Computed values

Calculations on the band of the scissor of CH2 bonded to C and three Ru (one mode per cell) at the reacting site before the step Et* + H* → C2H6 (earlier: C2H6 dissociates at a bond to H) on pristine Ru(0001) slab (in-plane cell area of 1.0 nm²) with rev-vdW-DF2 (remark: not checked against measurements) yield an infrared intensity (per cell, field normal to the surface) of 0.0 km/mol.
With DFT (PBEsol), we obtain for the band of the Hf-Cl stretch of Cl bonded to Hf (one mode per cell) at the reacting site after the step HfCl4 → HfCl3* + Cl* on pristine Mo(110) slab (in-plane cell area of 1.1 nm²) (remark: not checked against measurements; the product may have lower forms) an infrared intensity (per cell, field normal to the surface) of 20 km/mol.
Calculations on the band of the O-H stretch of weakly hydrogen-bonded OH bonded to Ga (2 modes per cell) on hydroxylated β-Ga2O3(010), with 5.8 terminal OH and 5.8 bridging OH per nm² (1.4 nm² cell) with rev-vdW-DF2 (remark: not checked against measurements) yield an infrared intensity (per cell, field normal to the surface) of 10 km/mol.
Calculations on the band of the Si-O stretch of OH bonded to Si (mixed with the motion of the slab's own bonds; bend of OH bonded to Si; the highest in wavenumber of 3 such; one mode per cell) at the reacting site after the step O-H* + Si(nPr)(OMe)3 → O-Si(nPr)(OMe)2* + MeOH on Q³ α-cristobalite SiO2(101) surface (4.9 SiOH nm⁻²) (in-plane cell area of 1.6 nm²) with DFT (PBEsol) (remark: not checked against measurements; the product may have lower forms) yield an infrared intensity (per cell, field normal to the surface) of 9.4 km/mol.
Calculations on the band of the symmetric Si-C stretch of CH3 bonded to Si (one mode per cell) at the reacting site after the step C-H* + SiMe3(NMe2) → C-SiMe3* + HNMe2 on diamond(111), with one H on each top C atom (0.9 nm² cell) with r2SCAN+rVV10 (remark: not checked against measurements; the product may have lower forms) yield an infrared intensity (per cell, field normal to the surface) of 7.8 km/mol.
Calculations on the band of the N-H stretch of hydrogen-bonded NH bonded to two Si (the higher in wavenumber of 2 such; one mode per cell) at the reacting site after the step N-H* + SiMe3Cl → N-SiMe2Cl* + CH4 on β-Si3N4(0001) with 6.0 NH2/nm² and 6.0 NH/nm² (in-plane cell area of 1.5 nm²) with HSE06-D3(BJ) (remark: not checked against measurements; the product may have lower forms) yield an infrared intensity (per cell, field normal to the surface) of 20 km/mol.
Calculations on the band of the O-H stretch of hydrogen-bonded OH bonded to Si (the higher in wavenumber of 2 such; one mode per cell) on amorphous Si2N2O surface terminated with 1.7 NH2, 3.4 OH and 3.4 NH groups per nm² (in-plane cell area of 1.2 nm²) with r2SCAN+rVV10 (remark: not checked against measurements; one small patch, and a learned potential made the glass) yield an infrared intensity (per cell, field normal to the surface) of 12 km/mol.
With DFT (PBEsol), we obtain for the band of the scissor of NH2 bonded to Al and Hf (mixed with the scissor of NH2 bonded to Al; one mode per cell) at the reacting site after the step N-H* + HfCl4 → N-HfCl3* + HCl on (10-10) surface of AlN with one NH2 group bonded to each outermost aluminum and one hydrogen atom to each outermost nitrogen (in-plane cell area of 0.9 nm²) (remark: not checked against measurements; the product may have lower forms) an infrared intensity (per cell, field normal to the surface) of 4.8 km/mol.
With DFT (PBEsol), we obtain for the band of the rock of CH3 bonded to Si (the 3rd highest in wavenumber of 3 such; one mode per cell) at the reacting site after the step Si-H* + SiMe3(NMe2) → Si-SiMe3* + HNMe2 on 4H-SiC(0001), with one H on each top Si atom (1.0 nm² cell) (remark: not checked against measurements; the product may have lower forms; rough, from few k-points) an infrared intensity (per cell, summed over both in-plane directions) of 0.0 km/mol.
Calculations on the band of the bend of OH bonded to Hf and In (the higher in wavenumber of 2 such; one mode per cell) at the reacting site after the step O-H* + HfCl4 → O-HfCl3* + HCl on bixbyite In2O3(111) hydroxylated to 3.4 bridging OH groups per nm² (in-plane cell area of 1.8 nm²) with rev-vdW-DF2 (remark: not checked against measurements; noisy force constants; the product may have lower forms) yield an infrared intensity (per cell, field normal to the surface) of 44 km/mol.
With DFT (PBEsol), we obtain for the band of the rock of CH3 bonded to N (mixed with the rock of CH3 bonded to C; the lower in wavenumber of 2 such; 6 modes per cell) at the reacting site after the step Si-H* + Hf(NEtMe)4 → Si-Hf(NEtMe)3* + HNEtMe on (111) face of silicon with one hydrogen atom chemisorbed on each outermost atom (in-plane cell area of 1.2 nm²) (remark: not checked against measurements; the product may have lower forms; rough, from few k-points) an infrared intensity (per cell, summed over both in-plane directions) of 2.5 km/mol.
With DFT (PBEsol), we obtain for the band of the O-H stretch of hydrogen-bonded OH bonded to two Al (one mode per cell) at the reacting site before the step O-H* + MoF6 → O-MoF5* + HF on surface-hydroxylated α-Al2O3(0001) with bridge-bonded OH at an areal density of 15.3 nm⁻² (in-plane cell area of 1.4 nm²) (remark: not checked against measurements) an infrared intensity (per cell, field normal to the surface) of 0.3 km/mol.